Calculated properties

Q: What does DFT-LDA give for the (010) surface plane of WIrO4 (space group Cmmm, orthorhombic) (6.6 Å thick layer)?
A: The work function is 5.78 eV.

Task: estimate the HSE06@PBE result for ordered Sn0.5Si0.5O2 (space group Cmmm, orthorhombic) (biaxial ε_∥ = +1.5% on (001) ≡ {001}_tet).
Answer: calculated widest gap near the Fermi level 3.785 eV and calculated gap between filled and empty levels 3.785 eV

Q: What does GGA-PBE give for the (10-10) surface of MnFeTe2 (space group P-3m1) (7.2 Å film) (remark: doubtful)?
A: The density of states within about 0.2 eV of the Fermi level is 0.703 states/eV per atom and the spin polarisation near the Fermi level is 3.01 %.

Task: estimate the PBE+D3(BJ) result for the (010) surface of GeSi2N4 (space group P21/m) (5.9 Å film) (remark: doubtful: it includes the strain energy of another functional's geometry).
Answer: surface energy 2.62 J/m²

Task: estimate the MACE-MPA-0 (machine-learned potential) result for ScHf3 (space group P63/mmc, hexagonal).
Answer: energy of formation 0.00 eV per atom

Q: What does DFT-LDA give for Bi_Ge in Ca3GeO (space group Imma, orthorhombic) (site fraction 1/6) (remark: doubtful: it includes the strain energy of another functional's geometry)?
A: The substitution energy is -0.15 eV.

Q: What does GGA-PBE give for a (110) thin film of Al2Cu (thickness ≈ 12 Å)?
A: The work function is 4.41 eV.

Task: estimate the GGA-PBE result for the (11-20) surface plane of TaVN2 (space group P-6m2, hexagonal) (7.2 Å thick layer).
Answer: work function 4.26 eV

Q: What does GGA-PBE give for SrCaHfGeO6 (space group F-43m)?
A: The volume is 12.5 Å³ per atom.

Task: estimate the WC result for the (010) surface plane of Ca2In (space group Pnma, orthorhombic) (10.6 Å thick layer).
Answer: work function 2.20 eV

Q: What does GGA-PBE give for the (100) surface plane of TiVO4 (space group I-4m2, tetragonal) (7.5 Å thick layer)?
A: The surface energy is 0.41 J/m².

Q: What does rSCAN give for B6N3AsP2 (space group Cm, monoclinic)?
A: The density of states within about 0.4 eV of the Fermi level is 0.028 states/eV per atom.